1. isolated Cu adatom on W(110) whose top layer contains Si at a fraction of 1/4: transition-state theory on r2SCAN+rVV10 (remark: not checked against measurements; the added element's arrangement is assumed) hopping rate per path in the easiest direction at 25 °C 44000 s⁻¹, hopping rate per path in the easiest direction at 100 °C 1.6e+06 s⁻¹, hopping rate per path in the easiest direction at 250 °C 9e+07 s⁻¹, hopping rate per path in the easiest direction at 400 °C 8.5e+08 s⁻¹